Calculated properties

trigonal Cd2PbSe2Te (space group P3m1) by SCAN+rVV10 => enthalpy of formation -0.5 eV/atom
HfS2 (space group R-3m) by rev-vdW-DF2 => enthalpy of formation -1.7 eV/atom
rhombohedral Se3V2 (space group R-3) by DFT-PBEsol => enthalpy of formation -0.7 eV/atom
rhombohedral AgBiTe2 (space group R3m) by PET-OMAD-S (machine-learned potential) => enthalpy of formation 0.0 eV/atom
UCoSb2 (space group P4/nmm) by DFT-HSE06 (remark: not the ground state; doubtful) => enthalpy of formation -0.6 eV/atom
rhombohedral Ca2Ir3Pb (space group R-3m) by WC (remark: doubtful: it includes the strain energy of another functional's geometry) => enthalpy of formation -0.2 eV/atom
tetragonal Mn7Ru (space group I4/mmm) by DFT-r2SCAN (remark: doubtful: it includes the strain energy of another functional's geometry) => enthalpy of formation 0.2 eV/atom
orthorhombic Ti2ZnZr2 (space group Cmmm) by r2SCAN+SOC (remark: doubtful: it includes the strain energy of another functional's geometry) => enthalpy of formation 0.0 eV/atom
trigonal Ga2Ge2Te5 (space group P-3m1) by DFT-r2SCAN (remark: doubtful: it includes the strain energy of another functional's geometry) => enthalpy of formation -0.1 eV/atom
orthorhombic B2Ir2Y (space group Fddd) by DFT-r2SCAN => enthalpy of formation -0.8 eV/atom
V6AlSn (space group Pm-3) by DFT-r2SCAN => enthalpy of formation -0.1 eV/atom
cubic MoNbPtRu (space group F-43m) by RPA@PBEsol (remark: doubtful: it includes the strain energy of another functional's geometry) => enthalpy of formation 0.0 eV/atom
orthorhombic Ca3Ni2O5 (space group Cmmm) by DFT-PBEsol => enthalpy of formation -2.1 eV/atom
TiPt3Se6Te2 (space group P3m1) by SCAN+rVV10 => enthalpy of formation -0.7 eV/atom
trigonal HgS5SeZn5 (space group P3m1) by revTPSS => enthalpy of formation -0.6 eV/atom
Hf2GaAl3 (space group R-3m) by DFT-r2SCAN => enthalpy of formation -0.5 eV/atom